DFT results

r2SCAN-D4//ωB97X-D3(BJ) run on product complex of the gas-phase ligand exchange BHBr2 + BH3 → BH2Br + BH2Br, total electron spin 0 (remark: not checked against measurements) finished: relative enthalpy ΔH at 298 K (isolated reactants taken as zero) = -117.6 kJ mol⁻¹
PW6B95-D3(BJ)//ωB97X-D3(BJ) run on the reactant complex of the gas-phase protolysis WO(OH)2F2 + H2O → WO(OH)3F + HF, singlet (remark: not checked against measurements) finished: relative enthalpy ΔH at 298 K (isolated reactants taken as zero) = -58.1 kJ mol⁻¹
r2SCAN-D4//ωB97X-D3(BJ) run on intermediate in the gas-phase exchange of ligands between GaH(CH3)2 and AlH3 to give GaH2(CH3) and AlH2(CH3), singlet spin state, old bonds retained alongside the new (remark: not checked against measurements) finished: relative enthalpy ΔH at 298 K (isolated reactants taken as zero) = -115.3 kJ mol⁻¹
r2SCAN-D4//ωB97X-D3(BJ) run on product complex of the gas-phase abstraction SiH(N(CH3)2)3 + O → Si(N(CH3)2)3 + OH, triplet state (remark: not checked against measurements) finished: relative enthalpy ΔH at 298 K (isolated reactants taken as zero) = -88.0 kJ mol⁻¹
ωB97M-V//ωB97X-D3(BJ) run on RhCl3···Si2H6 precursor complex on the gas-phase oxidative-addition pathway to Rh(SiH3)2Cl3, total electron spin 0 (remark: not checked against measurements; a ground state's spin is unsure) finished: relative enthalpy ΔH at 298 K (isolated reactants taken as zero) = -78.4 kJ mol⁻¹
PW6B95-D3(BJ)//ωB97X-D3(BJ) run on reactant complex of the gas-phase protolysis Si(CH3)2(N(CH3)2)(OCH3) + CH3OH → Si(CH3)(N(CH3)2)(OCH3)2 + CH4, total electron spin 0 (remark: not checked against measurements) finished: relative enthalpy ΔH at 298 K (isolated reactants taken as zero) = -23.5 kJ mol⁻¹
PW6B95-D3(BJ)//ωB97X-D3(BJ) run on pre-reaction complex of the gas-phase ligand exchange WH(CH3)5 + BH3 → WH2(CH3)4 + BH2CH3, total electron spin 0 (remark: not checked against measurements) finished: relative enthalpy ΔH at 298 K (isolated reactants taken as zero) = -123.6 kJ mol⁻¹
ωB97M-V//ωB97X-D3(BJ) run on the reactant complex of the gas-phase protolysis Pt(CH3)2CpCl + HCl → Pt(CH3)CpCl2 + CH4, singlet (remark: not checked against measurements) finished: relative enthalpy ΔH at 298 K (isolated reactants taken as zero) = -32.0 kJ mol⁻¹
PBE0-D3(BJ)//ωB97X-D3(BJ) run on the reactant complex of the gas-phase silylation WH2Cp2 + Si2Cl6 → WH(SiCl3)Cp2 + SiHCl3, singlet (remark: not checked against measurements) finished: relative enthalpy ΔH at 298 K (isolated reactants taken as zero) = -22.0 kJ mol⁻¹
PBE0-D3(BJ)//ωB97X-D3(BJ) run on Ru(CH2CHCH2)2···NH3 precursor complex on the gas-phase oxidative-addition pathway to RuH(CH2CHCH2)2(NH2), total electron spin 0 (remark: not checked against measurements) finished: relative enthalpy ΔH at 298 K (isolated reactants taken as zero) = -93.0 kJ mol⁻¹
PBE0-D3(BJ)//ωB97X-D3(BJ) run on the reactant complex of the gas-phase protolysis Sc(CH3O)Cl2 + CH3OH → Sc(CH3O)2Cl + HCl, singlet (remark: not checked against measurements) finished: relative enthalpy ΔH at 298 K (isolated reactants taken as zero) = -117.9 kJ mol⁻¹
ωB97M-V//ωB97X-D3(BJ) run on intermediate in the gas-phase exchange of ligands between RuOF4 and AlI3 to give RuOF3I and AlFI2, singlet spin state, old bonds retained alongside the new (remark: not checked against measurements) finished: relative enthalpy ΔH at 298 K (isolated reactants taken as zero) = -145.4 kJ mol⁻¹
r2SCAN-D4//ωB97X-D3(BJ) run on intermediate of the gas-phase reaction Hf(CH3)2Cp2 + HOSiH2OSiH2OH → Hf(OSiH2OSiH2OH)(CH3)2Cp + CpH, singlet, whose only reacting bonds are the old H-O and the new H-C; path: direct proton transfer from the second OH; second reactant: a molecular model of a pair of neighbouring silanols; surface modeled: silica (remark: not checked against measurements) finished: relative enthalpy ΔH at 298 K (isolated reactants taken as zero) = -44.4 kJ mol⁻¹
PBE0-D3(BJ)//ωB97X-D3(BJ) run on the reactant complex of the gas-phase silylation Ta(CH3)3Cl2 + Si2H6 → Ta(SiH3)(CH3)2Cl2 + SiH3CH3, singlet (remark: not checked against measurements) finished: relative enthalpy ΔH at 298 K (isolated reactants taken as zero) = -9.3 kJ mol⁻¹
r2SCAN-D4//ωB97X-D3(BJ) run on an intermediate of the gas-phase ligand exchange RhH2F4 + AlH3 → RhH3F3 + AlH2F, quartet, whose only reacting bonds are the old Rh-F and the new Al-F (remark: not checked against measurements; a species has a lower, rearranged form; a species is a high-lying quartet, not what would really form) finished: relative enthalpy ΔH at 298 K (isolated reactants taken as zero) = -174.0 kJ mol⁻¹
PBE0-D3(BJ)//ωB97X-D3(BJ) run on reactant complex of the gas-phase oxidative addition Rh(EtCp) + SiHCl3 → RhH(SiCl3)(EtCp), triplet state (remark: not checked against measurements) finished: relative enthalpy ΔH at 298 K (isolated reactants taken as zero) = -77.4 kJ mol⁻¹
PW6B95-D3(BJ)//ωB97X-D3(BJ) run on TaCl5···SiHCl reactant complex on the gas-phase insertion pathway to Ta(SiHCl2)Cl4, total electron spin 0 (remark: not checked against measurements) finished: relative enthalpy ΔH at 298 K (isolated reactants taken as zero) = -106.2 kJ mol⁻¹
PW6B95-D3(BJ)//ωB97X-D3(BJ) run on reactant complex of the gas-phase ligand exchange Sc(Me-amd)Cp2 + AlH3 → ScHCp2 + AlH2(Me-amd), singlet; Me-amd: N,N'-dimethylacetamidinate (remark: not checked against measurements) finished: relative enthalpy ΔH at 298 K (isolated reactants taken as zero) = -109.4 kJ mol⁻¹
ωB97M-V//ωB97X-D3(BJ) run on IrCl3···SiH2Cl2 precursor complex on the gas-phase oxidative-addition pathway to IrH(SiHCl2)Cl3, triplet state (remark: not checked against measurements; strong spin-orbit coupling is left out) finished: relative enthalpy ΔH at 298 K (isolated reactants taken as zero) = -67.3 kJ mol⁻¹
PW6B95-D3(BJ)//ωB97X-D3(BJ) run on product complex of the gas-phase abstraction Cu(acac)2 + NH2 → Cu(CH3C(O)CHC(CH2)O)(acac) + NH3, triplet; acac: acetylacetonate (remark: not checked against measurements) finished: relative enthalpy ΔH at 298 K (isolated reactants taken as zero) = -84.5 kJ mol⁻¹
PW6B95-D3(BJ)//ωB97X-D3(BJ) run on the product complex of the gas-phase abstraction Ru(CH2CHCH2)2(cod) + CH3 → Ru(cyclo[CH2CH2CHCHCH2CHCHCH])(CH2CHCH2)2 + CH4, doublet; cod: 1,5-cyclooctadiene (remark: not checked against measurements) finished: relative enthalpy ΔH at 298 K (isolated reactants taken as zero) = -70.9 kJ mol⁻¹
PBE0-D3(BJ)//ωB97X-D3(BJ) run on an intermediate of the gas-phase ligand exchange NiCp(NO) + AlCl3 → NiCl(NO) + AlCpCl2, singlet, with both the old and the new bonds (remark: not checked against measurements; spin-contaminated) finished: relative enthalpy ΔH at 298 K (isolated reactants taken as zero) = -46.6 kJ mol⁻¹
PW6B95-D3(BJ)//ωB97X-D3(BJ) run on the product complex of the gas-phase abstraction Zn(C2H5)2 + NH2 → Zn(C2H4)(C2H5) + NH3, doublet (remark: not checked against measurements) finished: relative enthalpy ΔH at 298 K (isolated reactants taken as zero) = -103.7 kJ mol⁻¹
ωB97M-V//ωB97X-D3(BJ) run on intermediate of the gas-phase reaction CoCp2 + Si(OCH3)(OSiH3)3 → Co(CH3O)Cp + Si(OSiH3)3(cyclo[CHCHCHCHCH]), doublet, with both the old and the new bonds; second reactant: a molecular model of a methoxy group; surface modeled: silica (remark: not checked against measurements) finished: relative enthalpy ΔH at 298 K (isolated reactants taken as zero) = 124.0 kJ mol⁻¹